First-principles data

Task: estimate the rev-vdW-DF2 result for the reaction CH3C* → CH3* + C* on Al-terminated D023-ZrAl3(110).
Answer: TS bond distance of the cleaving C–C bond 2.22 angstrom, modulus of the imaginary harmonic frequency of the transition structure on a rigid slab 432 1/cm, transition-state net Bader charge of the adsorbate -2.35 e and E_ZPE(TS) − E_ZPE(IS) -0.09 eV

Q: What does rev-vdW-DF2 give for the reaction CCHCHCCHC* → CHCCHCHC* + C* on Mo/Si-terminated tetragonal MoSi2(110)?
A: The TS bond distance of the cleaving C–C bond is 2.40 angstrom, the modulus of the imaginary harmonic frequency of the transition structure on a rigid slab is 227 1/cm, the transition-state net Bader charge of the adsorbate is -4.46 e and the E_ZPE(TS) − E_ZPE(IS) is -0.11 eV.